Computed values

Formula	Space group	Functional	Calculated energy band gap [eV]
barium aluminum niobate (Ba2AlNbO6)	#166	HSE06 hybrid DFT	4.2
Ba2SrO3	#71	HSE06 hybrid DFT	3.5